1. Cu(111) with adsorbed AsCl3 and no other surface species or termination layer, molecularly adsorbed at 1.14 per nm²: r²SCAN+rVV10 (remark: at best metastable, as a reacted form is lower in r2SCAN+rVV10) shortest bond from adsorbate Cl to surface Cu 2.49 Å, shortest bond from adsorbate As to surface Cu 2.32 Å, largest change in As-Cl bond length on adsorption 0.146 Å